First-principles data

crystal, space group, system, method, perpendicular strain ε⊥ along the (0001) normal [%]
trigonal Ga3B3N5As, P3m1, +1.5% biaxial strain in the (0001) plane, r2SCAN+rVV10, 0.123
rhombohedral titanium vanadium tantalum carbide Ti2VTa2C5, R-3m, -0.75% biaxial strain in the (0001) plane, DFT (r2SCAN), 0.442
CoAg, P3m1, -0.5% biaxial strain in the (0001) plane, DFT (PBEsol), 0.406
Ta4Nb3C7, R-3m, +3% biaxial strain in the (0001) plane, DFT (PBEsol), -2.164
rhombohedral zirconium titanium nitride Zr2Ti3N5, R-3m, -3% biaxial strain in the (0001) plane, DFT (PBEsol), 2.538
trigonal FeCrCN, P3m1, -2.4% biaxial strain in the (0001) plane, DFT (PBE), 4.410
trigonal SiC, P3m1, -1.5% biaxial strain in the (0001) plane, DFT (PBE), 0.294
trigonal GaInSSe, P3m1, -2.4% biaxial strain in the (0001) plane, PBE+D3(BJ), 1.486
rhombohedral In2CTe, R3m, +2% biaxial strain in the (0001) plane, DFT (PBE), -0.987
trigonal CoAgAl intermetallic, P3m1, +2.4% biaxial strain in the (0001) plane, DFT (PBE), -1.728
Cs2TiGe3O9, P63/m, +1.5% biaxial strain in the (0001) plane, DFT (PBE), -0.722
B2NP, R3m, +1.5% biaxial strain in the (0001) plane, DFT (PBE), -0.345